OS2Tm2 (space group P2_1/c); r2SCAN meta-GGA; ε(0) 16.4
CsFH3O3P (space group P2_1/c); r2SCAN+rVV10 and r2SCAN; vibrational frequency with the highest IR intensity 1990 cm-1; intensity of the strongest infrared line 2609 km/mol; total IR intensity 11193 km/mol; highest polar longitudinal optical phonon frequency 2832 cm-1
BiO3Y (space group C2/c); r2SCAN meta-GGA; root-mean-square displacement of Y along one axis at 0 K 0.036 Å; root-mean-square displacement of Bi along one axis at 0 K 0.033 Å; root-mean-square displacement of O along one axis at 0 K 0.062 Å
HfTi2Ni4Sb4 (space group I-42m), holes; r2SCAN with spin–orbit coupling (remark: The undoped crystal's own electrons and holes change the coefficient by 10 μV/K or more up to 10¹⁸ per cm³ at 600 K and up to 10¹⁹ at 900 K, and the second set's often at heavier doping and lower temperature too. Those values, of which some even have their sign reversed, hang on the gap, and on giving electrons and holes the same relaxation time. HSE06 gives these bands a gap of 0.88 eV); thermoelectric power at 900 K and a carrier density of 1e+18 cm⁻³ -63 μV K⁻¹; thermoelectric power at 900 K and a carrier density of 1e+19 cm⁻³ 277 μV K⁻¹; thermoelectric power at 900 K and a carrier density of 1e+20 cm⁻³ 416 μV K⁻¹; thermoelectric power at 900 K and a carrier density of 1e+21 cm⁻³ 227 μV K⁻¹